Computed values

Calculations on the etch step (*GeH)(*Si)2Si(OH) + HCl(g) → (*GeH)(*Si)SiCl(OH) + *SiH (HCl breaking the Si-Si back bond) on Si0.5Ge0.5(100) in which every dimer has its Si capped by OH and its Ge by H, on alternate sides of the row (one Si whose initial neighbour distances are O 1.66, Si 2.35, Si 2.37, Ge 2.47 Å, in a 1.22 nm² cell) with r2SCAN+rVV10 (remark: this method missed its lab check on barriers; a lower path may exist; one random arrangement of the alloy) yield an intrinsic barrier from the adsorbed state of 1.49 eV, an ETS relative to the separated reactants of 1.02 eV and a reverse reaction barrier of 1.69 eV. Calculations on a surface Cu atom (bonded to 8 Cu, and to Cl of the adsorbate; 0.1 Å above the adsorbate-free surface's top heavy atom; one of 6 alike) beside reacted Si2Cl6 (split into Cl5Si2 (on Cu) and Cl (on Cu)) on bare Cu(100) slab (adsorbed at a surface density of 0.99 × 10¹⁴ per cm²) with r2SCAN+rVV10 (remark: other products may be lower) yield a length of the shortest copper–copper bond of 2.52 Å, a maximum Cu–Cu bond length of 2.57 Å and a surface–adsorbate Cu–Cl bond length of 2.55 Å. With a mean-field microkinetic model on rev-vdW-DF2 (worse than guessing on published processes), we obtain for the Ru(C6H6)(chd)/purge/N2H4/purge cycle for thermal Ru ALD on Ru(10-11) (doses: 10 Pa for 2 s then 100 Pa for 10 s, with 5 s purges, chd: 1,3-cyclohexadiene) (remark: this model missed its lab check; the model has no sink for the precursor's carbon, so any that stays limits growth; self-limited growth, with solid C favoured) a net number of Ru atoms deposited per unit area per cycle at 300 °C of 0.42 atoms/nm². With r2SCAN ΔSCF on r2SCAN+rVV10 geometries, we obtain for an Al atom (in CH3Al; bonded to C, and to 3 O of the surface) of the adsorbed product of the step O-H* + O-AlMe2* → (O)2AlMe* + CH4 (earlier: AlMe3 monomer binds at O-H and loses Me as CH4) on α-Al2O3 (0001) (hydroxylated, bridging OH: 15.3 nm⁻²) (adsorbed at a surface density of 0.73 × 10¹⁴ per cm²) (remark: not checked against measurements; the product may have lower forms) an initial-state Al 2p3/2 chemical shift relative to Al bonded to 3 C in gaseous trimethylaluminum (AlMe3) of -1.20 eV. With DFT (PBEsol), we obtain for B diffusion along the Σ9 (221)[1-10] symmetric tilt grain boundary in fcc Rh (remark: the same calculation in r2SCAN missed its lab check) a Q ∥ [1-10] (incl. any defect formation) of 0.43 eV, a Q ∥ [11-4] (incl. any defect formation) of 2.69 eV, an activation energy in the easiest direction minus the bulk value of -1.87 eV and an effective boundary activation energy with segregation, Qgb + E_seg, minus the bulk activation energy (lowest-Q direction) of -3.14 eV. With RPBE//r2SCAN+rVV10, we obtain for the reaction N-SiH2(NH2)* + NH3 → N-SiH(NH2)2* + H2 (co-reactant's ligand exchange; following N-H* + SiH2(NEt2)2 → N-SiH2(NEt2)* + HNEt2 and then N-SiH2(NEt2)* + NH3 → N-SiH2(NH2)* + HNEt2; the grafted Si is bonded to one NH of the surface) on NH2/NH-terminated β-Si3N4(0001) (6.0 and 6.0 nm⁻², respectively) (lateral cell size 1.50 nm²) (remark: r2SCAN+rVV10 missed its lab check on barriers) a barrier height ΔE‡ referenced to the adsorbed reactant state of 1.49 eV, an energy of the transition state with respect to the infinitely separated reactants of 1.45 eV and a reverse barrier from the adsorbed products of 1.71 eV. Calculations on PF3 adsorbed on Ru/Si-terminated CsCl-type RuSi(110) precovered with 14.4 Si per nm² (0.97 nm² cell) with RPBE//rev-vdW-DF2 (remark: the same calculation in rev-vdW-DF2 missed its lab check on clean surfaces; an adsorbed state may be short-lived; it binds differently on the clean surface) yield an adsorption energy difference from the bare surface (positive if weaker) of 1.07 eV. Calculations on the Ir adatom on N/Ir(111) at a precoverage of 5.8 N per nm² (lateral cell area: 1.03 nm²) with rev-vdW-DF2 (remark: this method missed its lab check on clean surfaces) yield a formation energy against Ir(s) of 1.90 eV and an adsorption energy difference from the bare surface (positive if weaker) of 0.07 eV. With DFT (PBEsol), we obtain for cation-codoped polar orthorhombic ZrO2 containing Ge (6.25% of cation sites) and Sn (6.25% of cation sites) (fully relaxed, single Zr28Ge2Sn2O64 SQS) (remark: not checked against measurements) a mean optical dielectric constant of 5.41. With DFT (r2SCAN), we obtain for an O atom (bonded to 1 In and 3 Zn; 2.94 Å from the defect) at interstitial H (charge -1; as H on metal; nearest metals Zn at 1.7 Å, In at 1.9 Å, Zn at 2.9 Å, Zn at 3.3 Å and Zn at 3.4 Å) in amorphous In-Zn oxide (In:Zn = 1:1) (remark: such values missed their lab check; a learned potential made the glass; usually not the lowest form at this charge; includes a lasting rearrangement of the glass) a ¹⁷O quadrupole coupling constant (C_Q) of -2.30 MHz and an asymmetry parameter η of the electric field gradient tensor of 0.62. Calculations on the gas-phase dissociation Cu(acac)(py) → Cu(acac) + pyridine (acac: acetylacetonato, py: pyridine) with r2SCAN-D4//ωB97X-D3(BJ) (remark: not checked against measurements) yield a BDE(0 K) of 1.56 eV. With hybrid DFT (HSE06), we obtain for a S substitutional on O next to a Hf substitutional on Si (S_O–Hf_Si) in low quartz (SiO2) (charge state +1, total spin 1/2, approximate point group C1) a total net spin on hafnium atoms of -0.01 electrons, a total net spin on oxygen atoms of 0.13 electrons, a total net spin on sulfur atoms of 0.87 electrons and a total net spin on silicon atoms of 0.01 electrons.